Cr<sub>3</sub>N (P312, No. 149) was studied in MS1, where its D(E) averaged from about 0.4 eV below to about 0.4 eV above E<sub>F</sub> equals 0.937 states/eV per atom.
Within DFT (PBEsol), Ag-site Au in EuAg<sub>4</sub>In<sub>8</sub> (C2/m, No. 12) (on 1 of 8 sublattice sites) is found to have a D(E) averaged from about 0.4 eV below to about 0.4 eV above E<sub>F</sub> of 0.574 states/eV per atom, a degree of spin polarisation around E<sub>F</sub> of 40.58 %, a M<sub>tot</sub> per cell of 13.97 Bohr magnetons and a largest local magnetic moment (spin contribution) of 6.888 Bohr magnetons.
Within OFR2, a neutral Ir-on-Ta antisite defect in ZrTa<sub>2</sub>Ir<sub>9</sub> (P4/mmm, No. 123) (calculated in a cell of 24 atoms) is found to have a D(E) averaged from about 0.4 eV below to about 0.4 eV above E<sub>F</sub> of 0.642 states/eV per atom.
Within DFT (PBEsol), Ga-site Ge in VFeCoGa (F-43m, No. 216) (12.5% Ge doping) is found to have a D(E) averaged from about 0.4 eV below to about 0.4 eV above E<sub>F</sub> of 0.855 states/eV per atom, a degree of spin polarisation around E<sub>F</sub> of 46.38 %, a M<sub>tot</sub> per cell of 8.73 Bohr magnetons and a largest local magnetic moment (spin contribution) of 0.682 Bohr magnetons.
Within DFT (PBEsol), a neutral Cu-on-Ca antisite (3-fold site) in SrCa2Cu2 (Cc) (30-atom cell) is found to have a D(E) averaged from about 0.4 eV below to about 0.4 eV above E<sub>F</sub> of 0.634 states/eV per atom.
Within LDA+SOC, Hf<sub>3</sub>Si<sub>2</sub> (P4/mbm, No. 127) is found to have a D(E) averaged from about 0.4 eV below to about 0.4 eV above E<sub>F</sub> of 0.685 states/eV per atom.
Within r2SCAN+SOC, Ga-site Sn in TlSe-type InGaSe<sub>2</sub> (I4/mcm, No. 140) (on 1 of 8 sublattice sites) is found to have a D(E) averaged from about 0.4 eV below to about 0.4 eV above E<sub>F</sub> of 0.065 states/eV per atom.
Ti-site W in Zr<sub>3</sub>Ti<sub>3</sub>Ge<sub>2</sub>P (P-62m, No. 189) (on 1 of 9 sublattice sites) was studied in hybrid DFT (HSE06), where its D(E) averaged from about 0.4 eV below to about 0.4 eV above E<sub>F</sub> equals 0.350 states/eV per atom.
Hf-site Ti (site 1 of 2) in Hf<sub>2</sub>ZrVSe<sub>8</sub> (P2/m, No. 10) (on 1 of 4 sublattice sites) was studied in DFT (PBEsol), where its D(E) averaged from about 0.4 eV below to about 0.4 eV above E<sub>F</sub> equals 0.301 states/eV per atom, its degree of spin polarisation around E<sub>F</sub> equals 53.11 %, its M<sub>tot</sub> per cell equals 2.235 Bohr magnetons and its largest local magnetic moment (spin contribution) equals 1.597 Bohr magnetons.
A neutral La-on-Au antisite defect in La<sub>2</sub>AuGe (P4/mmm, No. 123) (calculated in a cell of 32 atoms) was studied in DFT (r2SCAN), where its D(E) averaged from about 0.4 eV below to about 0.4 eV above E<sub>F</sub> equals 0.829 states/eV per atom.
Within LAK, Be<sub>3</sub>CuS<sub>4</sub> (P-43m, No. 215) is found to have a D(E) averaged from about 0.4 eV below to about 0.4 eV above E<sub>F</sub> of 0.542 states/eV per atom.
Within DFT (r2SCAN), Ti<sub>2</sub>Pt<sub>2</sub>CoCu<sub>3</sub> (Pm, No. 6) (remark: doubtful: the average over energy may be far from the value at the Fermi level itself, and can even change the other way) is found to have a D(E) averaged from about 0.4 eV below to about 0.4 eV above E<sub>F</sub> of 0.578 states/eV per atom.